{"formula": "Pt₇Cu", "sg": "Fm3̄m", "xc": "r²SCAN", "length of lattice vector a [Å]": 7.807, "experimental value": "a = 7.789 Å (kitagohaite, Ca7Ge type, powder XRD)"}